Computed values

With DD-r2SCAN, we obtain for a Mo atom occupying a Sn lattice site (MoSn) in tetragonal rutile tin dioxide (in its lowest form at each charge) (remark: not checked against measurements) a V$_{rel}$ (q = +2, E$_F$ = VBM) of -4.2 Å3, a relaxation volume in charge state +2 with the Fermi level at the conduction band minimum of 13.0 Å3, a slope of defect formation energy vs. (001) biaxial tensile strain, charge state +2, Fermi level at VBM of 65 meV/% and a dE_f/dε (uniaxial stress ∥ [100], tensile ε > 0, q = +2, E$_F$ = E$_{VBM}$) of 13 meV/%.

With DD-r2SCAN, we obtain for Ca on Al's site next to Ca on Al's site in wurtzite AlN (P63mc) (in its lowest form at each charge) (remark: not checked against measurements) a defect relaxation volume for q = 0 of 24.0 Å3, a dE_f/dε for biaxial strain in the (001) plane, tension positive, q = 0 of -611 meV/%, a minimum ∂E$_{form}$/∂ε over orientations, uniaxial tension along [100] with lateral relaxation, charge state 0 of -225 meV/% and a maximum ∂E$_{form}$/∂ε over orientations, uniaxial tension along [100] with lateral relaxation, charge state 0 of -207 meV/%.

With HSE06, we obtain for the Ge-N pair (GeGa–NO) in β-gallium oxide (in its lowest form at each charge) (remark: not checked against measurements) a V$_{rel}$ (q = +1, E$_F$ = VBM) of 1.0 Å3 and a relaxation volume in charge state +1 with the Fermi level at the conduction band minimum of 8.4 Å3.

Calculations on the Cl-Y pair (ClO–YAl) in α-alumina (in its lowest form at each charge) with DD-r2SCAN (remark: not checked against measurements) yield a V$_{rel}$ (q = +2, E$_F$ = VBM) of 24.7 Å3 and a relaxation volume in charge state +2 with the Fermi level at the conduction band minimum of 40.8 Å3.

With PBEsol, we obtain for a Br interstitial (Br$_{i}$) in zircon (ZrSiO$_4$) (in the lowest form on its migration path) (remark: a rival form or path lies close; not checked against measurements) a V$_{rel}$ (q = +1, E$_F$ = VBM) of 14.2 Å3 and a relaxation volume in charge state +1 with the Fermi level at the conduction band minimum of 18.4 Å3.

With DD-r2SCAN, we obtain for Lu on Hf's site next to Ti on Hf's site in monoclinic HfO2 (P21/c) (in its lowest form at each charge) (remark: not checked against measurements) a defect relaxation volume for q = 0 of 0.0 Å3.

With r²SCAN, we obtain for the Ga-W pair (GaHf–WHf) in ordered Hf$_{0.5}$Zr$_{0.5}$O$_2$ (Pc) (an ordered alloy, in its lowest form at each charge) (remark: not checked against measurements) a defect relaxation volume for q = 0 of -4.8 Å3.

Calculations on the O-vacancy pair (OC–VSi) in beta-silicon carbide (in its lowest form at each charge) with HSE06 (remark: the spin is unsure; not checked against measurements) yield a defect relaxation volume for q = 0 of -1.1 Å3, a dE_f/dε for biaxial strain in the (001) plane, tension positive, q = 0 of 21 meV/%, a minimum ∂E$_{form}$/∂ε over orientations, uniaxial tension along [110] with lateral relaxation, charge state 0 of -22 meV/% and a maximum ∂E$_{form}$/∂ε over orientations, uniaxial tension along [110] with lateral relaxation, charge state 0 of 45 meV/%.

Calculations on an In-vacancy complex (InAu–VAu) in cubic gold (Fm$\bar{3}$m) (in the lowest form on its migration path) with RPBE (remark: a rival form or path lies close; the same calculation in PBEsol missed its lab check) yield a relaxation volume of -3.4 Å3.

Calculations on a Sc atom occupying a B lattice site (ScB) in cubic boron arsenide (in its lowest form at each charge) with DD-r2SCAN (remark: not checked against measurements) yield a defect relaxation volume for q = 0 of 18.8 Å3, a dE_f/dε for biaxial strain in the (001) plane, tension positive, q = 0 of -261 meV/%, a minimum ∂E$_{form}$/∂ε over orientations, uniaxial tension along [110] with lateral relaxation, charge state 0 of -209 meV/% and a maximum ∂E$_{form}$/∂ε over orientations, uniaxial tension along [110] with lateral relaxation, charge state 0 of -48 meV/%.

With HSE06, we obtain for Se on As's site next to a vacancy of As in zinc-blende GaAs (F-43m) (in the lowest form on its migration path) (remark: a rival form or path lies close; the same calculation in r2SCAN missed its lab check) a V$_{rel}$ (q = -2, E$_F$ = VBM) of -6.0 Å3 and a relaxation volume in charge state -2 with the Fermi level at the conduction band minimum of -43.5 Å3.

Calculations on the B-Hf pair (BSi–HfSi) in quartz (silica) (P3$_2$21) (in its lowest form at each charge) with r²SCAN (remark: not checked against measurements) yield a V$_{rel}$ (q = -1, E$_F$ = VBM) of 8.8 Å3, a relaxation volume in charge state -1 with the Fermi level at the conduction band minimum of -6.1 Å3, a slope of defect formation energy vs. (001) biaxial tensile strain, charge state -1, Fermi level at VBM of -50 meV/%, a minimum ∂E$_{form}$/∂ε over orientations, uniaxial tension along [100] with lateral relaxation, charge state -1, Fermi level at E$_v$ of -63 meV/% and an upper limit over orientations of the formation energy vs. tensile strain slope, uniaxial stress along [100], charge -1, Fermi energy at the valence band edge of 41 meV/%.

Calculations on interstitial Cl in alpha-quartz GeO2 (P3121) (in the lowest form on its migration path) with r²SCAN (remark: not checked against measurements) yield a V$_{rel}$ (q = +1, E$_F$ = VBM) of 18.3 Å3 and a relaxation volume in charge state +1 with the Fermi level at the conduction band minimum of 25.0 Å3.

Calculations on the Sc-N pair (Sc$_{Ga}$–N$_{i}$) in hexagonal gallium nitride (in its lowest form at each charge) with r²SCAN (remark: not checked against measurements) yield a V$_{rel}$ (q = +1, E$_F$ = VBM) of 17.5 Å3, a relaxation volume in charge state +1 with the Fermi level at the conduction band minimum of 23.2 Å3, a slope of defect formation energy vs. (001) biaxial tensile strain, charge state +1, Fermi level at VBM of -482 meV/%, a minimum ∂E$_{form}$/∂ε over orientations, uniaxial tension along [100] with lateral relaxation, charge state +1, Fermi level at E$_v$ of -193 meV/% and an upper limit over orientations of the formation energy vs. tensile strain slope, uniaxial stress along [100], charge +1, Fermi energy at the valence band edge of -102 meV/%.

Calculations on an I interstitial (I$_{i}$) in orthorhombic titanium monosilicide (Pnma) (another low site, I takes a site of Si and pushes that atom out, I next to 7 Ti and 4 Si, host Si displaced off the lattice sites, 0.10 Å from the nearest ideal Si site) with r²SCAN (remark: rough, from a coarse k-mesh) yield a relaxation volume of 33.4 Å3.

Calculations on the Sb-Te pair (SbSi–TeSi) in diamond cubic silicon (Fd$\bar{3}$m) (in its lowest form at each charge) with HSE06 (remark: the pair may not be bound) yield a V$_{rel}$ (q = +2, E$_F$ = VBM) of 25.2 Å3, a relaxation volume in charge state +2 with the Fermi level at the conduction band minimum of 19.5 Å3, a slope of defect formation energy vs. (001) biaxial tensile strain, charge state +2, Fermi level at VBM of -194 meV/%, a minimum ∂E$_{form}$/∂ε over orientations, uniaxial tension along [110] with lateral relaxation, charge state +2, Fermi level at E$_v$ of -106 meV/% and an upper limit over orientations of the formation energy vs. tensile strain slope, uniaxial stress along [110], charge +2, Fermi energy at the valence band edge of -75 meV/%.

With HSE06, we obtain for the Sc-vacancy pair (ScB–VB) in cubic boron nitride (F$\bar{4}$3m) (in the lowest form on its migration path) (remark: not checked against measurements) a V$_{rel}$ (q = -3, E$_F$ = VBM) of 15.8 Å3 and a relaxation volume in charge state -3 with the Fermi level at the conduction band minimum of 14.2 Å3.

Calculations on the Ag-Li pair (Ag$_{Zn}$–Li$_{i}$) in wurtzite zinc oxide (P6$_3$mc) (in its lowest form at each charge) with HSE06 (remark: not checked against measurements) yield a defect relaxation volume for q = 0 of 12.0 Å3, a dE_f/dε for biaxial strain in the (001) plane, tension positive, q = 0 of -92 meV/%, a minimum ∂E$_{form}$/∂ε over orientations, uniaxial tension along [100] with lateral relaxation, charge state 0 of -32 meV/% and a maximum ∂E$_{form}$/∂ε over orientations, uniaxial tension along [100] with lateral relaxation, charge state 0 of -23 meV/%.

With DD-r2SCAN, we obtain for Pd on C's site in C (Fd-3m) (in its lowest form at each charge) a V$_{rel}$ (q = -1, E$_F$ = VBM) of 13.5 Å3, a relaxation volume in charge state -1 with the Fermi level at the conduction band minimum of 12.6 Å3, a slope of defect formation energy vs. (001) biaxial tensile strain, charge state -1, Fermi level at VBM of -704 meV/% and a dE_f/dε (uniaxial stress ∥ [110], tensile ε > 0, q = -1, E$_F$ = E$_{VBM}$) of -348 meV/%.

Calculations on a C interstitial (C$_{i}$) in ZB indium phosphide (in the lowest form on its migration path) with PBEsol (remark: the same calculation in r2SCAN missed its lab check) yield a defect relaxation volume for q = 0 of 14.8 Å3.

Calculations on the Ta-H pair (Ta$_{Zr}$–H$_{i}$) in m-zirconia (in its lowest form at each charge) with HSE06 (remark: not checked against measurements) yield a defect relaxation volume for q = 0 of -3.0 Å3, a dE_f/dε for biaxial strain in the (001) plane, tension positive, q = 0 of -12 meV/% and a strain derivative of the defect formation energy under uniaxial tension along [100], charge state 0 of 5 meV/%.

With PBEsol, we obtain for a Sn interstitial (Sn$_{i}$) in cubic magnesium oxide (Fm$\bar{3}$m) (in the lowest form on its migration path) (remark: not checked against measurements) a V$_{rel}$ (q = +4, E$_F$ = VBM) of 38.9 Å3 and a relaxation volume in charge state +4 with the Fermi level at the conduction band minimum of 78.0 Å3.

With PBEsol, we obtain for a La interstitial (La$_{i}$) in cubic scandium oxide (in the lowest form on its migration path) (remark: a rival form or path lies close; not checked against measurements) a V$_{rel}$ (q = +3, E$_F$ = VBM) of 19.9 Å3 and a relaxation volume in charge state +3 with the Fermi level at the conduction band minimum of 22.8 Å3.

Calculations on interstitial Cr in anatase TiO2 (I41/amd) (in the lowest form on its migration path) with r²SCAN (remark: a rival form or path lies close; not checked against measurements) yield a V$_{rel}$ (q = +3, E$_F$ = VBM) of 11.6 Å3 and a relaxation volume in charge state +3 with the Fermi level at the conduction band minimum of 9.9 Å3.

Calculations on a vacancy on the Zn sublattice (VZn) in zincblende zinc selenide (in its lowest form at each charge) with DD-r2SCAN (remark: not checked against measurements) yield a defect relaxation volume for q = 0 of 0.3 Å3, a minimum dE_f/dε over defect orientations for biaxial tensile strain in the (001) plane, charge state 0 of -36 meV/%, a maximum dE_f/dε over defect orientations for biaxial tensile strain in the (001) plane, charge state 0 of 70 meV/%, a minimum ∂E$_{form}$/∂ε over orientations, uniaxial tension along [110] with lateral relaxation, charge state 0 of -18 meV/% and a maximum ∂E$_{form}$/∂ε over orientations, uniaxial tension along [110] with lateral relaxation, charge state 0 of 64 meV/%.

Calculations on a Si interstitial (Si$_{i}$) in rhombohedral lanthanum aluminate (in the lowest form on its migration path) with PBEsol (remark: rough, as the host's stress is far from linear; depends on the cell's size; a rival form or path lies close; not checked against measurements) yield a defect relaxation volume for q = 0 of 21.6 Å3.

With HSEsol, we obtain for the Na-Zn pair (NaCu–ZnCu) in cubic cuprous oxide (Pn$\bar{3}$m) (in its lowest form at each charge) (remark: not checked against measurements) a V$_{rel}$ (q = -1, E$_F$ = VBM) of 5.4 Å3, a relaxation volume in charge state -1 with the Fermi level at the conduction band minimum of 1.8 Å3, a lower bound over defect orientations of the formation energy change per unit tensile biaxial strain in the (001) plane, charge -1, Fermi level at VBM of -19 meV/%, a maximum dE_f/dε over defect orientations for biaxial tensile strain in the (001) plane, q = -1, E$_F$ at the VBM of -7 meV/%, a minimum ∂E$_{form}$/∂ε over orientations, uniaxial tension along [110] with lateral relaxation, charge state -1, Fermi level at E$_v$ of -17 meV/% and an upper limit over orientations of the formation energy vs. tensile strain slope, uniaxial stress along [110], charge -1, Fermi energy at the valence band edge of 5 meV/%.

With PBEsol, we obtain for a Co atom occupying a Ta lattice site (CoTa) in rocksalt tantalum carbide (remark: not checked against measurements) a relaxation volume of -2.4 Å3, a m$_{loc}$ (solute) of 1.4 Bohr magnetons, a ΔM$_{tot}$ (defective minus pristine cell) of 1.8 Bohr magnetons, a rate of change of formation energy with (001) in-plane biaxial tensile strain of 86 meV/% and a strain coefficient of the formation energy for uniaxial stress along [100], tension positive of 37 meV/%.

With HSE06, we obtain for the B-Mg pair (BSi–MgSi) in beta-silicon nitride (P6$_3$/m) (in its lowest form at each charge) (remark: the pair may not be bound; not checked against measurements) a V$_{rel}$ (q = -3, E$_F$ = VBM) of 3.9 Å3, a relaxation volume in charge state -3 with the Fermi level at the conduction band minimum of -2.7 Å3, a slope of defect formation energy vs. (001) biaxial tensile strain, charge state -3, Fermi level at VBM of -59 meV/%, a minimum ∂E$_{form}$/∂ε over orientations, uniaxial tension along [100] with lateral relaxation, charge state -3, Fermi level at E$_v$ of -67 meV/% and an upper limit over orientations of the formation energy vs. tensile strain slope, uniaxial stress along [100], charge -3, Fermi energy at the valence band edge of 20 meV/%.

With HSE06, we obtain for the vacancy-F pair (V$_{Ge}$–F$_{i}$) in diamond-cubic germanium (Fd$\bar{3}$m) (in its lowest form at each charge) a defect relaxation volume for q = 0 of -3.9 Å3, a minimum dE_f/dε over defect orientations for biaxial tensile strain in the (001) plane, charge state 0 of -18 meV/%, a maximum dE_f/dε over defect orientations for biaxial tensile strain in the (001) plane, charge state 0 of 105 meV/%, a minimum ∂E$_{form}$/∂ε over orientations, uniaxial tension along [110] with lateral relaxation, charge state 0 of -37 meV/% and a maximum ∂E$_{form}$/∂ε over orientations, uniaxial tension along [110] with lateral relaxation, charge state 0 of 139 meV/%.

Calculations on Ar trapped at a vacancy of Ir in IrO2 (P42/mnm) (Ar next to 6 O) with r²SCAN (remark: rough, from a coarse k-mesh) yield a relaxation volume of 9.8 Å3.

With HSE06, we obtain for Mo on In's site next to interstitial F in bixbyite In2O3 (Ia-3) (in its lowest form at each charge) (remark: not checked against measurements) a V$_{rel}$ (q = +1, E$_F$ = VBM) of 1.2 Å3 and a relaxation volume in charge state +1 with the Fermi level at the conduction band minimum of 7.1 Å3.